Within transition-state theory on ωB97M-V//r²SCAN+rVV10 with a CCSD(T) cluster correction, the ligand transfer F* + AlCl3 → Cl* + AlFCl2, which hands Cl to a top Si atom (originally bonded to 3 O and 1 F) on (101) surface of α-cristobalite SiO2 with 4.9 F/nm² (1.63 nm^2 surface supercell) (remark: r2SCAN+rVV10 missed its lab check on barriers; a higher saddle may lie on the way; the products lie above the transition state) is found to have a log10 of the rate of crossing the barrier in s⁻¹ (from the gas at 1 Torr, per free site, 150 °C) of -4.1, a log10 of the rate of crossing the barrier in s⁻¹ (from the gas at 1 Torr, per free site, 250 °C) of -3.2, a log10 of the rate of crossing the barrier in s⁻¹ (from the gas at 1 Torr, per free site, 350 °C) of -2.5, a log10 of the rate constant of crossing the barrier in s⁻¹ (from the adsorbed state, 150 °C) of 0.3, a log10 of the rate constant of crossing the barrier in s⁻¹ (from the adsorbed state, 250 °C) of 2.5 and a log10 of the rate constant of crossing the barrier in s⁻¹ (from the adsorbed state, 350 °C) of 4.0.

the aqueous equilibrium [Cr(H2O)6]³⁺ + SO4²⁻ ⇌ [Cr(SO4)(H2O)5]⁺ + H2O (ligand, in any protonation state: sulfate) was studied in r²SCAN-D4/SMD//B3LYP-D4 with no outer waters (remark: the same calculation in ωB97M-V/SMD missed its lab check; the method's mean absolute error on like measurements is 8.8 log units), where its log10 of the binding constant at 25 °C equals 21.2.